First-principles data

At the r²SCAN+rVV10//rev-vdW-DF2 level, Ru(10-15) with adsorbed CH3CH (remark: the same calculation in rev-vdW-DF2 missed its lab check) shows a ΔE_form (ref. CH4(g) and H2(g)) of 0.93 eV.